nickel phosphorus triselenide [#146], +1.5% biaxial strain parallel to (0001)
functional: r²SCAN+rVV10
volume per atom: 22 Å³ per atom